DFT results

[r2SCAN+rVV10] C20H24CdCl2N4O10 (P-1): effective mass mn* for electrons 11° away from the a axis = 0.64 m0, electron m* at 24° relative to [1−1−1] = 4.5 m0, electron effective mass at 22° from c* = 5.2 m0